DFT results

[r2SCAN+rVV10] HfAlON glass (22.4 at.% Hf, 16.3 at.% Al, 45.4 at.% O and 15.9 at.% N) (remark: a learned potential made the glass): density = 7.523 g/cm³, Young's modulus = 168 GPa, mean coordination of the cations = 5.38, mean bond length = 2.024 Å, formation energy = -2.97 eV/atom
[r2SCAN+rVV10] aluminum hafnium lanthanum oxide glass (Hf/(Al+Hf+La) = 0.19, La/(Al+Hf+La) = 0.16) (remark: a learned potential made the glass): density = 5.251 g/cm³, Young's modulus = 133 GPa, mean coordination of the cations = 5.37, mean bond length = 2.036 Å, formation energy = -3.43 eV/atom